Simulation summary

formula, method, surface energy per unit area [J/m^2], chemical potential Δμ at clearing [eV], distance from a phase boundary [eV], ΔE_seg [eV]
Sb in Si(001) under H at Δμ = −0.2 eV, DFT-r2SCAN, 0.517, -1.06, 0.036, -1.35
Sb in −3.9% strained Ge(001) in the presence of H (Δμ = −0.34 eV), LDA, 0.721, -0.653, 0.26, -1.43